Simulation summary

Pb2STe (space group Amm2, orthorhombic) was studied in B3LYP, where its computed energy band gap equals 1.07 eV.
Within DFT-HSE06, Rb2K2MgBi2 (space group R-3m, rhombohedral) is found to have a computed energy band gap of 0.69 eV.